crystal, symmetry, method, result
In2Se, "P63/mmc, No. 194", r2SCAN+rVV10, volume-specific absorption cross-section σ_abs/V of a small sphere in H₂O (400–700 nm) 12 μm²/μm³; volume-specific absorption cross-section σ_abs/V of a small sphere in H₂O (700–1350 nm) 2.4 μm²/μm³
Y2Zn5Al3, "Ibam, No. 72", DFT (r2SCAN), Im ε_inter at ħω = 3 eV 19; Im ε_inter at ħω = 5 eV 6.8
RbPbYO3, P21/m, r2SCAN+rVV10, electric field gradient (EFG) Vzz at yttrium nuclei 9.72 ×10²¹ V/m²; Y quadrupolar asymmetry parameter ηQ 0.08
LaNbSi3, P63/mmc, DFT (r2SCAN), electric field gradient (EFG) Vzz at lanthanum nuclei 0.97 ×10²¹ V/m²; La quadrupolar asymmetry parameter ηQ 0.00; abs(CQ) for La 4.81 MHz; highest nuclear quadrupole resonance frequency of lanthanum 1.03 MHz; electric field gradient (EFG) Vzz at niobium nuclei -5.51 ×10²¹ V/m²; Nb quadrupolar asymmetry parameter ηQ 0.00